Simulation summary

Sc6Cu4AlIn (I4/mmm) was studied in BLYP (remark: doubtful: it includes the strain energy of another functional's geometry), where its enthalpy of mixing ΔH_mix from the P4/mmm end members Sc3Cu2Al and Sc3Cu2In equals 7.021 meV/atom.